Computed values

crystal & space group & case & functional & remark & result \\
\hline
TiTaSi2 & P-6m2 & (010) surface, 5.8 Å film & vdW-DF-cx & - & theoretical band-gap energy 0.00 eV \\
O5 Ta1 V1 & P2/m & - & DFT (PBE) & - & enthalpy of formation -2.54 eV/atom \\
Bi2 S1 Te2 & - & neutral vacancy on the tellurium sublattice (V$_{\mathrm{Te}}$) in a sheet, 35-atom host supercell & DFT (PBEsol) & - & ionization potential (IP) 5.21 eV \\
fcc copper & - & neutral interstitial hydrogen (H$_{\mathrm{i}}$), 27-site supercell, all Δμ = 0 relative to the elemental phases & MACE-MPA-0 (machine-learned potential) & - & formation energy E$_{f}$ 0.24 eV \\
GeCrTe3 & R-3 & sheet, 1 layer & WC & doubtful: it includes the strain energy of another functional's geometry & enthalpy of formation -0.08 eV/atom \\
B2 IrAl(110) & Pm$\bar{3}$m & film 10.6 angstroms in thickness & DFT (PBE) & - & average DOS within approximately ±0.2 eV of the Fermi level 0.356 states/eV per atom \\
ordered Ga$_{0.5}$Al$_{0.5}$As(11$\bar{2}$0) & P3m1 & film 12.0 angstroms in thickness & DFT (PBEsol) & - & electron affinity (EA) 4.11 eV \\
Ti5C2N3 & I4/mmm & - & PET-OMat-S (machine-learned potential) & - & enthalpy of formation -1.45 eV/atom \\